Within r2SCAN meta-GGA, elpasolite F6K2NaSc is found to have an energy above the convex hull of 0.0 meV atom⁻¹, a cohesive energy of the solid of 4.79 eV/atom and a D_calc of 2.88 g/cm^3.